At the r2SCAN+rVV10 level, an O atom (bonded to C, and to Zn of the surface; O-C 1.30 Å, O-surface Zn 2.07 Å) of intact adsorbed Mo(CO)6 on (0001)-oriented wurtzite-phase ZnO, surface-hydroxylated to 5.6 bridging OH groups/nm² (coverage 0.92 per nm²) (remark: the slab has an unscreened polarization field; a bond of the surface opens) shows a height above the adsorbate-free surface's top heavy atom of 0.2 Å.
According to r2SCAN+rVV10, a Cl atom (in Cl2HSi; bonded to Si; Cl-Si 2.02 Å) of reacted SiHCl3 (split into Cl2HSi (on O) and Cl (on In)) on clean In2O3(111) (bixbyite, space group Ia-3) (coverage 0.56 per nm²) (remark: other products may be lower) has a height above the adsorbate-free surface's top heavy atom of 2.6 Å.
According to r2SCAN+rVV10, an O atom (bonded to C and Ru, and to Ru of the surface; O-C 1.29 Å, O-Ru 2.12 Å, O-surface Ru 2.30 Å; one of 2 alike) of intact adsorbed Ru(acac)3 on pristine Ru(0001) (coverage 0.63 per nm²) (remark: partly dissociated, with a bond stretched by over 18%) has a height above the adsorbate-free surface's top heavy atom of 2.2 Å.
According to r2SCAN+rVV10, a C atom (in C4F5; bonded to 2 F and C; C-F 1.32 to 1.33 Å, C-C 1.34 Å) of reacted hexafluorobutadiene (split into C4F5 (on O) and F (on Hf)) on amine-functionalized monoclinic HfO2(001) bearing 3.8 bridging NH2 and 3.8 bridging OH groups per square nanometer (coverage 0.95 per nm²) (remark: the surface is metastable, as it has a lower form; other products may be lower) has a height above the adsorbate-free surface's top heavy atom of 2.6 Å.
At the r2SCAN+rVV10 level, an F atom (bonded to Mo, and to Ga of the surface; F-Mo 2.10 Å, F-surface Ga 1.95 Å) of intact adsorbed MoF6 on bare GaN(10-10) (coverage 1.01 per nm²) shows a height above the adsorbate-free surface's top heavy atom of 1.6 Å.